{"compound": "Al(MeCp)(CH3) adsorbed on Al/Sc-terminated Al3Sc(111)", "method": "rev-vdW-DF2", "shortest bond from adsorbate Al to surface Al [angstrom]": 2.60, "smallest bond length between Al of the adsorbate and Sc of the surface [angstrom]": 2.84, "smallest bond length between C of the adsorbate and Sc of the surface [angstrom]": 2.77, "largest Al-C bond length inside the adsorbate [angstrom]": 2.08, "longest C–C bond in the adsorbed species [angstrom]": 1.49}